First-principles data

Formula & Case & Method & Remark & Result \\
\hline
sinoite (Si$_{2}$N$_{2}$O) & H–H complex ($\mathrm{H_{i}}$–$\mathrm{H_{i}}$) & PBE0 & - & E$_{b}$ (> 0 is attractive) for ($\mathrm{H_{i}}$–$\mathrm{H_{i}}$)$^{2+}$ formed from $\mathrm{H_{i}}^{+}$ + $\mathrm{H_{i}}^{+}$ -0.83 eV; E$_{b}$ (> 0 is attractive) for ($\mathrm{H_{i}}$–$\mathrm{H_{i}}$)$^{0}$ formed from $\mathrm{H_{i}}^{-}$ + $\mathrm{H_{i}}^{+}$ 3.30 eV \\
c-In$_{2}$O$_{3}$ & F–vacancy complex ($\mathrm{F_{O}}$–$\mathrm{v_{In}}$) & r²SCAN & the host may rearrange around F_O–v_In(+2); the host may rearrange around v_In(+1) & E$_{b}$ (> 0 is attractive) for ($\mathrm{F_{O}}$–$\mathrm{v_{In}}$)$^{2+}$ formed from $\mathrm{F_{O}}^{+}$ + $\mathrm{v_{In}}^{+}$ 0.54 eV \\